Within r2SCAN, rhombohedral calcium cobalt rhodium oxide (Ca3CoRhO6) (#167) is found to have an energy of formation of -2.27 eV per atom.
tetragonal Al2GeTe (#122) was studied in the RPA on a second structure type (on r2SCAN's orbitals), where its relative energy of the α-NaFeO2-type form by the RPA equals 251 meV per atom and its absolute RPA energy difference from the α-NaFeO2-type form equals 251 meV per atom.
The (10-17) surface of Ti5TaOs4 (R-3m) was studied in r2SCAN, where its work function equals 4.07 eV.
Within r2SCAN, rhombohedral MnNi4Al3 intermetallic (#166) is found to have a bulk modulus of 170 GPa.
Within PBEsol+DMFT at 600 K with a fixed double counting, paramagnetic, cubic manganese indium carbide (Mn3InC) (#221) is found to have a paramagnet's gap by DMFT of 0.0 eV, a largest instantaneous local moment along one axis by DMFT of 3.22 μB and a paramagnet's largest lasting local moment along one axis by DMFT of 2.89 μB.
rhombohedral lithium lanthanum iron oxide (LiLa2FeO6) (#148) was studied in HSE06, where its calculated least direct gap equals 2.88 eV, its density equals 6.48 g/cm³ and its energy above competing phases equals 26 meV/atom.
rhombohedral BaAl2O7B2 (#155) was studied in diffusion Monte Carlo on cohesion (with LDA's fixed nodes, against r2SCAN), where its correction by diffusion Monte Carlo to the cohesive energy equals -0.03 eV per atom.
Within OFR2, monoclinic Ni7Pd3 intermetallic (#12) is found to have a volume of 11.8 Å³ per atom.